DFT results

SrTl (space group Pm3̄m, No. 221), +2.4% biaxial strain in the (001) plane, other dimensions held; MACE-MPA-0 (machine-learned potential); energy relative to the unstrained structure: 7.458 meV atom⁻¹; average in-plane normal stress (+ tensile, − compressive): 1.361 GPa
ordered SrHf₀.₅Zr₀.₅O₃ (space group P4/mcc, No. 124), -0.75% biaxial strain in the (001) plane; PBE; energy relative to the unstrained structure: 1.524 meV atom⁻¹; average in-plane normal stress (+ tensile, − compressive): -2.158 GPa
CdSn2O5 (space group Cmcm), -1.5% biaxial strain in the (001) plane; PBE; energy relative to the unstrained structure: 5.484 meV atom⁻¹; average in-plane normal stress (+ tensile, − compressive): -3.609 GPa
GaAlAsP (space group Cm), +1.5% uniaxial strain along [100]; GFN1-xTB (tight binding); energy relative to the unstrained structure: 1.411 meV atom⁻¹; longitudinal stress in uniaxial tension (+) or compression (−): 1.329 GPa
Fe₃CoPdNi (space group Cm, No. 8), +2.4% uniaxial strain along [001]; SevenNet-l3i5 (machine-learned potential); energy relative to the unstrained structure: 1.542 meV atom⁻¹; longitudinal stress in uniaxial tension (+) or compression (−): 1.498 GPa
ordered Ge₀.₅Si₀.₅O₂ (space group C2, No. 5), +3% uniaxial strain along [001]; CHGNet 0.3.0 (machine-learned potential); energy relative to the unstrained structure: 0.159 meV atom⁻¹; longitudinal stress in uniaxial tension (+) or compression (−): 0.237 GPa
Sr₂ZrRuO₆ (space group C2/m, No. 12), +0.75% uniaxial strain along [100]; MACE-MPA-0 (machine-learned potential); energy relative to the unstrained structure: 0.379 meV atom⁻¹; longitudinal stress in uniaxial tension (+) or compression (−): 1.208 GPa
HfPtSe₄ (space group P2/m, No. 10), -3.6% biaxial strain in the (100) plane; PET-MAD-S 1.6+D3(BJ) (machine-learned potential); energy relative to the unstrained structure: 20.41 meV atom⁻¹; average in-plane normal stress (+ tensile, − compressive): -4.180 GPa
wurtzite aluminium arsenide, +3% biaxial strain in the (0001) plane; rev-vdW-DF2; energy relative to the unstrained structure: 19.51 meV atom⁻¹; average in-plane normal stress (+ tensile, − compressive): 4.220 GPa
ZrMoN2 (space group P-3m1), +1.5% biaxial strain in the (11-20) plane; PET-OMat-S (machine-learned potential); energy relative to the unstrained structure: 8.281 meV atom⁻¹; average in-plane normal stress (+ tensile, − compressive): 8.017 GPa
monoclinic zirconium oxide (space group P2₁/c, No. 14), +1.6% biaxial strain in the (010) plane; MACE-MPA-0 (machine-learned potential); energy relative to the unstrained structure: 5.517 meV atom⁻¹; average in-plane normal stress (+ tensile, − compressive): 4.610 GPa
BN, sheet, -2.4% uniaxial strain along a shortest lattice vector; non-SCC DFTB+LJ (tight binding); energy relative to the unstrained structure: 14.76 meV atom⁻¹
Ir₂PtCuAl₈ (space group C222, No. 21), +2.4% uniaxial strain along [001]; PBEsol; energy relative to the unstrained structure: 3.919 meV atom⁻¹; longitudinal stress in uniaxial tension (+) or compression (−): 3.292 GPa
Sb₂STe₂, free-standing 2D crystal, +1.5% biaxial strain in its plane; SevenNet-l3i5 (machine-learned potential); energy relative to the unstrained structure: 2.562 meV atom⁻¹; average in-plane stress σ2D (+ tensile, − compressive): 0.887 N/m
CaCN₂ (calcium carbodiimide) (space group R3̄m, No. 166), +1% biaxial strain in the (0001) plane, other dimensions held; SevenNet-0 (machine-learned potential); energy relative to the unstrained structure: 1.254 meV atom⁻¹; average in-plane normal stress (+ tensile, − compressive): 1.306 GPa
tetragonal perovskite barium titanium oxide, +1.5% biaxial strain in the (001) plane; PBEsol; energy relative to the unstrained structure: 5.041 meV atom⁻¹; average in-plane normal stress (+ tensile, − compressive): 4.395 GPa